{"compound": "Bi(HF2)F4", "space_group": "P-1", "method": "r²SCAN+rVV10", "magnetic moment per atom [μB/atom]": 0.00}